compound; symmetry; method; average volume per atom [A^3/atom]
Si5C3; I-42m; SCAN+rVV10; 12.4
rhombohedral Pb₂SbBr; R3̄m, rhombohedral; GGA-PBEsol; 32.3
rhombohedral BaMgTl₂Cl₆; R3̄, rhombohedral; GGA-PBEsol; 30.0
tetragonal SrNiC; P4₂/mmc, tetragonal; GGA-PBEsol; 17.4